DFT (r2SCAN) predicts that the (0001) surface of EuZnGe (space group P63/mmc) (ending in ZnGe over Eu and, on the other side, ending in Eu over ZnGe) has a mean surface energy of 1.14 J/m² and a mean tensile surface stress averaged over directions of -0.1 N/m.
DFT (r2SCAN) gives the Ni3Cu (100) surface (space group P4/mmm, #123) (NiCu termination above 2 Ni and, on the other side, 2 Ni termination above NiCu) a mean surface energy of 2.38 J/m² and a mean tensile surface stress averaged over directions of 1.8 N/m.
DFT (r2SCAN) gives the (010) surface of LaIrIn4 (space group Cmcm) (ending in In over La and, on the other side, ending in 2 In over In) a mean surface energy of 1.01 J/m² and a mean tensile surface stress averaged over directions of 0.0 N/m.
DFT (r2SCAN) gives the MgCdSi2P4 (101) surface (space group I-4, #82) (half a plane of P termination above Cd and, on the other side, half a plane of P termination above Mg) a mean surface energy of 0.99 J/m², a filled surface states above valence top of 0.26 eV and a mean tensile surface stress averaged over directions of 2.4 N/m.
DFT (r2SCAN) gives the Hf5CN4 (10-11) surface (space group R-3m, #166) (Hf termination above N, Hf, N, Hf and C and, on the other side, N termination above Hf, N, Hf and C) a mean surface energy of 2.59 J/m² and a mean tensile surface stress averaged over directions of -0.4 N/m.
DFT (r2SCAN) gives the CaPd3P (100) surface (space group Aea2, #41) (Pd termination above 2 Ca and, on the other side, P termination above 2 Pd) a mean surface energy of 1.36 J/m² and a mean tensile surface stress averaged over directions of 0.5 N/m.
DFT (r2SCAN) predicts that the (001) face of Ba5Bi2O9(O2) (space group C2, #5) (half a plane of O termination above Ba, O and O and, on the other side, half a plane of O termination above Ba, O and 2 O) has a mean surface energy of 0.59 J/m², a filled surface states above valence top of 0.29 eV, an empty surface states below conduction bottom of 0.15 eV and a mean tensile surface stress averaged over directions of 0.7 N/m.
DFT (r2SCAN) predicts that the Ba3TaO6 (001) surface (space group C2/m, #12) (half a plane of O termination above Ba) has a mean surface energy of 0.62 J/m² and a mean tensile surface stress averaged over directions of 1.2 N/m.
DFT (r2SCAN) gives the YAuAl3 (101) surface (space group I4mm, #107) (half a plane of Y termination above Al) a mean surface energy of 1.44 J/m² and a mean tensile surface stress averaged over directions of 0.9 N/m.
r2SCAN+U predicts that the Na14Mn2O9 (10-10) surface (space group P-3, #147) (Na2O termination above Na2O and Na2O and, on the other side, Na2MnO2 termination above NaO) has a mean surface energy of 0.70 J/m², a filled surface states above valence top of 0.17 eV, an empty surface states below conduction bottom of 0.25 eV and a mean tensile surface stress averaged over directions of 0.4 N/m.
DFT (r2SCAN) predicts that the (10-10) surface of Ba5Al5Si (space group P-6m2) (ending in half a plane of Ba over 2 Al and, on the other side, ending in half a plane of Ba over Al) has a mean surface energy of 0.65 J/m² and a mean tensile surface stress averaged over directions of 0.5 N/m.
DFT (r2SCAN) predicts that the (201) surface of SnNb5Se8 (space group C2/m) (ending in Sn over Se and, on the other side, ending in Se over Se and Nb) has a mean surface energy of 0.74 J/m² and a mean tensile surface stress averaged over directions of 0.8 N/m.
DFT (r2SCAN) predicts that the theta-Cr7Al45 (100) surface (2 Al termination above Al and Al and, on the other side, 2 Al termination above 2 Al and 2 Al) has a mean surface energy of 1.31 J/m² and a mean tensile surface stress averaged over directions of 1.5 N/m.
DFT (r2SCAN) gives the (10-10) surface of HfRhGa (space group P-62m) (ending in half a plane of Ga over Rh and, on the other side, ending in half a plane of Ga over HfRhGa) a mean surface energy of 2.05 J/m² and a mean tensile surface stress averaged over directions of 1.2 N/m.
DFT (r2SCAN) predicts that the UPt4Au (110) surface (space group F-43m, #216) (2 Pt termination above UPt2Au and, on the other side, UPt2Au termination above 2 Pt) has a mean surface energy of 1.71 J/m² and a mean tensile surface stress averaged over directions of 1.7 N/m.
DFT (r2SCAN) gives the (0001) surface of K8Na3Tl13 (space group R-3m) (ending in 3 Tl over K and, on the other side, ending in 3 Na over 3 Tl) a mean surface energy of 0.35 J/m² and a mean tensile surface stress averaged over directions of 0.3 N/m.